{"compound": "a-Hf₀.₅Zr₀.₅O₂/a-SiO₂ stack", "system": "Zr atom (bonded to 6 O at 1.95 to 2.22 Å; 1.3 Å into the amorphous Hf0.5Zr0.5O2 from the interface) in a stack", "method": "PBEsol ΔSCF on HSE06 geometries", "remark": "atoms' shifts narrowly missed their lab check; one small model of the interface", "ΔEB(Zr 3d) referenced to the average line position inside the a-Hf₀.₅Zr₀.₅O₂ layer [eV]": -0.14, "initial-state (IS) term of the Zr 3d core-level shift (CLS) with the mean line inside the amorphous Hf₀.₅Zr₀.₅O₂ taken as zero [eV]": -0.36, "final-state screening component of the Zr 3d XPS shift from the mean line in the bulk-like region of the amorphous Hf₀.₅Zr₀.₅O₂ [eV]": 0.22}
{"compound": "monoclinic ZrO₂", "system": "As_{Zr} center, charge +1, atom: Zr with 7 O at 2.04 to 2.32 Å, 3.9 Å from the defect", "method": "HSE06 ΔSCF on r2SCAN geometries", "remark": "such values missed their lab check, which had only other elements", "Zr 3d core-level binding energy shift from the defect-free crystal [eV]": 0.47}
{"compound": "monoclinic ordered Hf₀.₅Zr₀.₅O₂", "space_group": "Pc", "system": "C_{O} center, polar orthorhombic phase, Hf and Zr in alternate (001) planes, charge -2, on the O site with 2 Hf at 2.12 to 2.24 Å and 2 Zr at 2.15 to 2.26 Å, atom: Zr with 1 C at 2.10 Å and 6 O at 2.11 to 2.32 Å, 2.1 Å from the defect", "method": "HSE06 ΔSCF on r2SCAN geometries", "remark": "such values missed their lab check, which had only other elements", "Zr 3d core-level binding energy shift from the defect-free crystal [eV]": -1.73}
{"compound": "a-ZrO₂/a-Al₂O₃ stack", "system": "Zr atom (bonded to 6 O at 2.01 to 2.45 Å; 2.2 Å from the defect's centre; 2.8 Å into the amorphous ZrO2 from the interface) at an O vacancy (charge 0; 1.7 Å into the amorphous ZrO2 from the interface) in a stack", "method": "HSE06 ΔSCF", "remark": "atoms' shifts narrowly missed their lab check; one small model of the interface", "core-level shift (CLS) of Zr 3d from its mean binding energy inside the pristine (defect-free) amorphous ZrO₂ [eV]": -0.50}